Calculated properties

formula	space group	functional	remark	result
PtSeTe/Mo<sub>0.5</sub>W<sub>0.5</sub>S<sub>2</sub> bilayer	-	r²SCAN+rVV10 with HSE06 band edges	this method failed a lab check: barrier for holes	ΔE<sub>v</sub> (bottom layer relative to the top layer) -1.15 eV
Pmmn Cu3Al(100) on Im-3m W(110)	-	r²SCAN+rVV10	-	work of separation 4.19 J m⁻²; closest atomic contact across the interface 2.49 Å; Φ(film) − Φ(substrate) -0.103 eV
monoclinic aluminum orthoniobate	-	r2SCAN meta-GGA	-	magnetization M 0.00 μB per atom
AlIr/a-Al<sub>2</sub>O<sub>3</sub> gate stack	-	r²SCAN with HSE06 band edges	a learned potential made the glass; doubtful	p-type Schottky barrier height 4.20 eV
Sb (0001)/LaRh<sub>2</sub> (100) interface	-	r²SCAN+rVV10	-	work of separation 2.30 J m⁻²; closest atomic contact across the interface 2.55 Å; Φ(film) − Φ(substrate) 1.03 eV
C2/c Pd5B2(100) on Fm-3m Cu(110), fit 2	-	r²SCAN+rVV10	-	work of separation 3.33 J m⁻²; closest atomic contact across the interface 2.43 Å; Φ(film) − Φ(substrate) -0.289 eV
Ag (111)/NaYS<sub>2</sub> (0001) interface, fit 2	-	r²SCAN+rVV10	-	closest atomic contact across the interface 2.86 Å; interfacial dipole energy 1.64 eV
I4/m Ba2CaWO6(001) on Fd-3m Ge(100)	-	r²SCAN+rVV10 with HSE06 band edges	-	ΔE<sub>v</sub> (film relative to the substrate) -3.61 eV; ΔE<sub>c</sub> (film relative to the substrate) -0.0324 eV
In<sub>0.125</sub>Ga<sub>0.875</sub>As/In<sub>0.375</sub>Al<sub>0.625</sub>P heterojunction on GaAs(001)	-	HSE06 + SOC	-	ΔE<sub>c</sub> (second layer relative to the first layer) 0.196 eV; ΔE<sub>v</sub> (first layer relative to the second layer) 0.856 eV; computed band gap E<sub>g</sub> of the first layer 1.09 eV; computed band gap E<sub>g</sub> of the second layer 2.14 eV
BaO (100)/Bi<sub>2</sub>O<sub>2</sub>Se (112) interface	-	r²SCAN+rVV10	-	work of separation 0.788 J m⁻²; closest atomic contact across the interface 2.18 Å; interfacial dipole energy -1.95 eV
ZrS<sub>2</sub>/MoSe<sub>2</sub> bilayer	-	r²SCAN+rVV10 with HSE06 band edges	this method failed a lab check: barrier for holes	ΔE<sub>v</sub> (bottom layer relative to the top layer) 1.32 eV
RuAl (110)/NaF (001) stack	-	r²SCAN+rVV10	-	vertical distance across the interface 2.30 Å
C2/m TaAs2(100) on Fm-3m SrF2(111)	-	r²SCAN+rVV10 with HSE06 band edges	this method failed a lab check: a barrier's change between two metals on one substrate	n-type Schottky barrier height 2.96 eV; p-type Schottky barrier height 6.11 eV
Fddd TiGe2(111) on P6/mmm MgB2(0001), fit 3	-	r²SCAN+rVV10	-	work of separation 2.50 J m⁻²; closest atomic contact across the interface 1.92 Å; Φ(film) − Φ(substrate) -1.27 eV
film of Rb<sub>2</sub>ZnCl<sub>4</sub> (001) on CuGaSe<sub>2</sub> (110)	-	r²SCAN+rVV10 with HSE06 band edges	-	ΔE<sub>v</sub> (film relative to the substrate) -3.36 eV; ΔE<sub>c</sub> (film relative to the substrate) 1.24 eV
P-3m1 Co2AlSi2(11-20) on P-4m2 Ga2AsP(100) [zincblende (110)], fit 2	-	r²SCAN+rVV10	this method failed a lab check: work of separation	work of separation 1.86 J m⁻²
Co<sub>2</sub>Si (100)/HfSe<sub>3</sub> (001) interface, fit 2	-	r²SCAN+rVV10	-	closest atomic contact across the interface 2.25 Å; interfacial dipole energy -0.850 eV
Mo<sub>2</sub>N (001)/Ba<sub>2</sub>HfS<sub>4</sub> (001) interface	-	r²SCAN+rVV10	this method failed a lab check: work of separation	work of separation 1.26 J m⁻²
ZnIn<sub>2</sub>Se<sub>4</sub> (100)/CuScO<sub>2</sub> (11-20) interface	-	r²SCAN+rVV10	-	work of separation 0.676 J m⁻²; closest atomic contact across the interface 2.23 Å; interfacial dipole energy 1.24 eV
SrIn<sub>2</sub>P<sub>2</sub> (0001)/SrF<sub>2</sub> (111) interface, fit 3	-	r²SCAN+rVV10	-	work of separation 0.495 J m⁻²; closest atomic contact across the interface 2.20 Å; interfacial dipole energy 1.44 eV
P63/m Ti3Se4(10-10) on P-4m2 AlGaAs2(100) [zincblende (110)]	-	r²SCAN+rVV10 with HSE06 band edges	this method failed a lab check: a barrier's change between two metals on one substrate	n-type Schottky barrier height 0.852 eV; p-type Schottky barrier height 0.898 eV
AlSiP	R3m, #160	r2SCAN meta-GGA	-	V/N 20.5 Å3/atom
cubic TaN (100)/ZrN (100) interface	-	r²SCAN+rVV10	-	work of separation 4.04 J m⁻²; closest atomic contact across the interface 2.22 Å; Φ(film) − Φ(substrate) 0.793 eV
In<sub>0.1875</sub>Ga<sub>0.8125</sub>As<sub>0.1875</sub>P<sub>0.8125</sub>/Al<sub>0.875</sub>Ga<sub>0.125</sub>As<sub>0.8125</sub>P<sub>0.1875</sub> heterojunction on GaAs(001)	-	HSE06 + SOC	-	ΔE<sub>c</sub> (second layer relative to the first layer) -0.180 eV; ΔE<sub>v</sub> (first layer relative to the second layer) 0.263 eV; computed band gap E<sub>g</sub> of the first layer 1.87 eV; computed band gap E<sub>g</sub> of the second layer 1.95 eV